1. In6BSb7 (space group R3): evGW@r2SCAN calculated band gap 0.27 eV
2. chalcopyrite CuAlSe2, uniaxial strain ε = +1% along [001]: HSE mean electron effective mass 0.16 electron masses
3. ordered Hf0.5Ti0.5Se2 (space group C2/m): r2SCAN+D3(BJ) (remark: doubtful: the gap is so narrow that the bands may be crossed or inverted) calculated band gap 0.07 eV
4. VTaO4 (space group P2/c): PBEsol+DMFT largest lasting moment of a d shell in the paramagnet 1.927 μB, largest instantaneous moment of a d shell 2.139 μB
5. AgSbS2 (space group Pnma): HSE06+D3 calculated band gap 2.05 eV [experiment: AgSbS2 (phase not stated): band gap 1.73 eV]
6. Y4SnTe4 (space group C2/m): MACE-MPA-0 (machine-learned potential) lowest optical phonon at the zone centre (negative if imaginary) 52.55 cm⁻¹
7. NaScAs2O7 (space group C2), under biaxial strain of -1% in the (001) plane: BLYP volume 13.9 Å³ per atom
8. FrKNaAs (space group P-3m1): r²SCAN formation energy -0.47 eV per atom
9. MgMnCu2N (space group P4/mmm): GGA-PBEsol (remark: not the ground state) volume 11.9 Å³ per atom
10. Zr2PdSi2 (space group Immm), P = 6 GPa: v2-sregTM density of states within about 0.2 eV of the Fermi level 0.592 states/eV per atom
11. NiPt3Se4 (space group Fmmm): SevenNet-l3i5 (machine-learned potential) shear modulus (Hill average) 13.82 GPa, Young's modulus (Hill average) 39.54 GPa, Poisson's ratio (Hill average) 0.431, longitudinal speed of sound in a polycrystal 3.496 km/s, transverse speed of sound in a polycrystal 1.217 km/s, elastic Debye temperature 148.4 K
12. Ir3Fe3Pd (space group Cmcm), P = 9 GPa: r²SCAN net magnetic moment 0.00 μB per atom
13. Cu2SnTe3 (space group P2_1/m): rev-vdW-DF2 volume 26.4 Å³ per atom
14. Cu2ZnSiTe3S (space group Pc): PET-MAD-S 1.6+D3(BJ) (machine-learned potential) lowest optical phonon at the zone centre (negative if imaginary) 41.16 cm⁻¹
15. Y2ZnPtO6 (space group C2/m): SevenNet-l3i5+D3(BJ) (machine-learned potential) formation energy -2.21 eV per atom
16. post-perovskite MgSiO3: LAK calculated band gap 6.19 eV [experiment: MgSiO3 (enstatite, Pbca): band gap 8.8 eV (300 K, normal-incidence specular reflectance)]
17. LaPtGaSi (space group Cmcm): mBEEF density of states within about 0.2 eV of the Fermi level 0.422 states/eV per atom
18. MnRu2Ga (space group R-3m): r²SCAN density of states within about 0.4 eV of the Fermi level 0.529 states/eV per atom, largest spin moment on one atom 3.080 μB
19. cubic Laves phase EuRh2, -3.6% biaxial (001) strain at constant perpendicular cell length: GGA-PBEsol density of states within about 0.2 eV of the Fermi level 2.365 states/eV per atom, spin polarisation near the Fermi level 76.32 %, largest spin moment on one atom 6.590 μB, energy relative to the unstrained cell 51.86 meV/atom, mean in-plane stress, positive in tension -14.51 GPa
20. Na2InFeO4 (space group P2/m): r²SCAN largest spin moment on one atom 4.104 μB
21. In2TeO6 (space group Cmce): HSE calculated smallest direct gap 0.842 eV
22. C10H4F3NO2S (space group P2_1/c), P = 2 GPa: HSE06+D3(BJ) lowest optical phonon at the zone centre (negative if imaginary) 19.51 cm⁻¹
23. Hf4AlC2Se (space group P-6m2): optB86b-vdW density of states within about 0.2 eV of the Fermi level 0.197 states/eV per atom
24. RuCu3Al3 (space group R3m): PET-OMat-S (machine-learned potential) lowest optical phonon at the zone centre (negative if imaginary) 51.15 cm⁻¹